First-principles data

Within r²SCAN, diffusion of the pair of substitutional Mn and a vacancy on Al sites along the Σ3 (112)[1-10] symmetric tilt grain boundary in L12 Al3Sc (remark: not checked against measurements) is found to have a segregation energy relative to the same defect in bulk Al3Sc (negative = favourable) of -0.57 eV.